Simulation summary

gas-phase dissociative electron attachment e⁻ + Nb(O)Me3 → Nb(O)Me2 + CH3⁻ by r²SCAN-D4//ωB97X-D3(BJ) (remark: not checked against measurements) → thermochemical threshold at 0 K 3.08 eV
the gas-phase dissociative ionization e⁻ + MoO2F → MoO2⁺ + F + 2 e⁻ by r²SCAN-D4//ωB97X-D3(BJ) (remark: not checked against measurements) → thermochemical threshold at 0 K 14.59 eV
the gas-phase ion-pair formation e⁻ + BH2(NHMe) → BH(NHMe)⁺ + H⁻ + e⁻ by r²SCAN-D4//ωB97X-D3(BJ) (remark: not checked against measurements) → thermochemical threshold at 0 K 10.44 eV
dissociative (e,2e) ionization of gas-phase Ta(SiCl3)Cl4 to SiCl3⁺ and neutral TaCl4 by ωB97M-V//ωB97X-D3(BJ) (remark: not checked against measurements) → thermochemical threshold at 0 K 9.68 eV
gas-phase EI fragmentation pathway CHFBrI + e⁻ → CFBrI + H⁺ + 2e⁻ by CCSD(T)//ωB97X-D3(BJ) → thermochemical threshold at 0 K 17.66 eV
gas-phase dissociative electron attachment e⁻ + SiCpCl3 → SiCpCl2 + Cl⁻ by ωB97M-V//ωB97X-D3(BJ) (remark: not checked against measurements) → thermochemical threshold at 0 K 1.26 eV
the gas-phase dissociative ionization e⁻ + ZrCl3(NC4H8) → ZrCl2(NC4H8) + Cl⁺ + 2 e⁻, ligand: pyrrolidino by r²SCAN-D4//ωB97X-D3(BJ) (remark: not checked against measurements) → thermochemical threshold at 0 K 18.06 eV
the gas-phase ion-pair formation e⁻ + IrCl2Br2 → IrClBr2⁺ + Cl⁻ + e⁻ by PBE0-D3(BJ)//ωB97X-D3(BJ) (remark: not checked against measurements; a ground state's spin is unsure) → thermochemical threshold at 0 K 7.94 eV